Simulation summary

Calculations on chlorine interstitial (Cl_i) in a-In-Ga-Zn-O with In:Ga:Zn = 1:3:6 (averaged over sites) with HISS + transition-state theory with r²SCAN prefactors (remark: a learned potential made the glass; not checked against measurements; a lower hop is often missed; one hop doesn't show how mobile it is) yield a log10 ν for the lowest-barrier Cl move to another site, ν in s⁻¹, q = -1, at 100 °C of -6.2, a log10 ν for the lowest-barrier Cl move to another site, ν in s⁻¹, q = -1, at 250 °C of -0.7 and a log10 ν for the lowest-barrier Cl move to another site, ν in s⁻¹, q = -1, at 400 °C of 2.3.
Calculations on the H(i)–C(As) pair in cubic BAs (space group F-43m) (charge 0, C3v symmetry, local vibrational mode: the 3rd highest of 9, shared by the defect's H and C, 2-fold degenerate) with r2SCAN yield a ¹²C→¹³C isotope shift of the harmonic frequency for the defect's C atom of -9.9 cm-1.